Fe4Co3 [R-3m], at 2.5 GPa by PBE → net magnetic moment μ 2.15 μ_B/atom
Ge4SSe3 [P4/mmm, #123] by optB86b-vdW (remark: doubtful: it includes the strain energy of another functional's geometry) → formation enthalpy -0.30 eV per atom
Cu2CdSnO4 [P-3m1, #164], biaxially strained by +0.8% in the (11-20) plane by LDA → mean atomic volume 14.1 Å3/atom
PbSi5Ge6 [P3m1, #156] by AM05 → average DOS within approximately ±0.4 eV of the Fermi level 0.115 states/eV per atom